Computed values

rev-vdW-DF2 gives flake-C10 adsorbed on Ru(0001) (flake-C10: two fused rings of six bare carbon atoms) a minimum adsorbate–surface C–Ru distance of 1.99 Å and a longest C-C bond length in the adsorbate of 1.52 Å.